Simulation summary

When the strontium scandium niobium oxide Sr2ScNbO6 (space group Fm-3m, cubic) is calculated with HSE06, the ΔH_f is -3.28 eV atom⁻¹.
When TiZrS3Se (space group Cm) is calculated with LDA (remark: doubtful: it includes the strain energy of another functional's geometry), the ΔH_f is -1.46 eV atom⁻¹.
When H2AlBr5 (space group P1, triclinic) is calculated with LDA, the ΔH_f is -0.95 eV atom⁻¹.
When CdPb3S3Se (space group R3m) is calculated with PBEsol, the ΔH_f is -0.38 eV atom⁻¹.
When Ti2AuNiAl2 intermetallic (space group P-6m2, hexagonal) is calculated with OFR2, the ΔH_f is -0.49 eV atom⁻¹.
We ran r2SCAN+rVV10 on the zinc mercury telluride ZnHg2Te3 (space group I212121, orthorhombic) (remark: doubtful: it includes the strain energy of another functional's geometry) and found that its ΔH_f is -0.19 eV atom⁻¹.
We ran MACE-MPA-0 (machine-learned potential) on the sodium rubidium telluride NaRbTe (space group P-62m, hexagonal) and found that its ΔH_f is -0.77 eV atom⁻¹.
We ran SevenNet-l3i5 (machine-learned potential) on the potassium cadmium tin sulfide K2CdSnS4 (space group C2, monoclinic) and found that its ΔH_f is -0.87 eV atom⁻¹.
We ran r²SCAN on the strontium zinc gallium oxide SrZnGa2O5 (space group C2, monoclinic) and found that its ΔH_f is -2.10 eV atom⁻¹.
When the niobium ruthenium aluminum carbide Nb4RuAlC2 (space group P-6m2, hexagonal) is calculated with HSE06, the ΔH_f is -0.58 eV atom⁻¹.
In experiments on Ag3AsO4 (P-43n), the formation enthalpy is -634.3 kJ/mol, or -0.8218 eV/atom (298 K). When trisilver arsenate (Ag3AsO4) (space group R3c, rhombohedral) is calculated with MACE-MPA-0 (machine-learned potential), the ΔH_f is -0.76 eV atom⁻¹.
When the gallium bismuth oxide GaBiO4 (space group Cmmm, orthorhombic) is calculated with r²SCAN, the ΔH_f is -1.35 eV atom⁻¹.
We ran HSE06 on PdSe2 (space group Pa-3) and found that its ΔH_f is -0.28 eV atom⁻¹.
We ran LDA on In2Al2PAs3 (space group P-4m2, tetragonal) and found that its ΔH_f is -0.33 eV atom⁻¹.
When Zr3Al (space group Pmmn) is calculated with r2SCAN+D3(BJ), the ΔH_f is -0.29 eV atom⁻¹.
We ran BEEF-vdW on Zr3PtS4Se2Te2 (space group P1, triclinic) and found that its ΔH_f is -1.08 eV atom⁻¹.
We ran LDA on AgCuCdSnTe4 (space group I-4, tetragonal) (remark: doubtful: it includes the strain energy of another functional's geometry) and found that its ΔH_f is -0.13 eV atom⁻¹.
We ran AM05 on CaMg6Y intermetallic (space group P-6m2, hexagonal) (remark: doubtful: it includes the strain energy of another functional's geometry) and found that its ΔH_f is -0.06 eV atom⁻¹.
We ran PET-OMat-S (machine-learned potential) on In5GaN2Bi4 (space group C2) and found that its ΔH_f is 0.14 eV atom⁻¹.
When Na2Al2S3Te (space group C2, monoclinic) is calculated with r²SCAN, the ΔH_f is -1.28 eV atom⁻¹.
As measured, CaTiO3 (Pnma) has a formation enthalpy of -1660.6 kJ/mol (298 K). We ran PBEsol on CaTiO3 (space group R-3) and found that its ΔH_f is -3.23 eV atom⁻¹.
When rubidium hexachlorohafnate (Rb2HfCl6) (space group R-3, rhombohedral) is calculated with SG4, the ΔH_f is -1.95 eV atom⁻¹.
When Sn2ZrS2Se4 (space group P-3m1, trigonal) is calculated with rVV10, the ΔH_f is -0.75 eV atom⁻¹.
When Ag2InAlTe2Se2 (space group P1, triclinic) is calculated with optPBE-vdW, the ΔH_f is -0.41 eV atom⁻¹.